[DFT-LDA] NiAs-type titanium(II) selenide, +2% (112̄0) biaxial strain, out-of-plane dimension fixed: mean density of states in a window of roughly ±0.2 eV centred on E_F = 0.684 states/eV per atom, energy difference ΔE with respect to the unstrained lattice = 12.99 meV/atom, average in-plane normal stress (+ tensile, − compressive) = 6.195 GPa
[PBEsol+DMFT] B11 TiAg: largest persistent d-electron local moment in the paramagnet = 0.086 μB, max. d-shell μ_inst = 1.674 μB, mass enhancement m*/m = 1.131
[HSE] Bi₂SO₆ (C2/c): average electron effective mass = 0.54 m₀
[MACE-MPA-0 (machine-learned potential)] Mg₂Zn₂SSe₃ (R3m) (remark: without LO-TO splitting): highest optical phonon frequency at Γ = 355 cm⁻¹